DFT results

Y on Au's site at the 1/2⟨110⟩ 60° dislocation in gold (Au) in Fm-3m, cubic (Burgers vector 1/2⟨110⟩, line along ⟨110⟩, glide plane (111), one defect per 8.7 Å of line) was studied in GGA-PBEsol, where its shortest interatomic distance to Y at the core equals 2.87 Å, its q_Löwdin(Y) at the dislocation core equals -0.21 e, its distance from the dislocation core center to the most stable site equals 3.8 Å and its percentage excess in Voronoi volume at its preferred site in the pristine core equals 4.7 %. The Zr_Hf–N_O center in baddeleyite-type hafnium(IV) oxide (charge 0, spin 1/2, on the O site with 3 Hf at a mean 2.08 Å, about C1 symmetry, nucleus: O with 3 Hf at 2.05 to 2.13 Å, 2.79 Å from the atom with the most spin) was studied in HSE (remark: this charge is never the stable one), where its oxygen-17 hyperfine interaction tensor eigenvalue closest to zero equals -2.30 MHz, its ¹⁷O A-tensor eigenvalue of intermediate magnitude equals -2.51 MHz, its ¹⁷O HFC principal value Aii (greatest in magnitude) equals -16.1 MHz and its core-polarization contribution to the ¹⁷O isotropic hyperfine coupling constant equals 3.62 MHz. Within r²SCAN, a Ga atom (bonded to 4 O; 3.23 Å from the defect) at an O vacancy with one H 2.6 Å away (charge -1; as H on metal; the missing O was bonded to 2 In and 1 Ga; the metals nearest to the vacant site are In at 1.4 Å, In at 1.9 Å, Ga at 2.2 Å, In at 3.4 Å and In at 3.4 Å) in amorphous In-Ga-O with In:Ga = 2:1 (remark: not checked against measurements; a learned potential made the glass; metals trap two of the electrons, and in HSE06 such forms are almost never as stable as charge +1; without the cell's charged background, about 0.2 eV higher per unit of positive charge; with the core hole its sign may differ) is found to have an initial-state contribution to the Ga 1s binding energy shift from the average over Ga atoms in the defect-free film of -0.11 eV and a defect-induced initial-state shift in the Ga 1s binding energy of the same atom of -0.09 eV. Within r²SCAN with HSE06 band edges, Co on Hf's site in HfZrO4 in P-1 (an ordered alloy) (remark: a lower state may be missing; a further charge may be stable; this method missed its lab check) is found to have a most positive stable charge state of 2 e.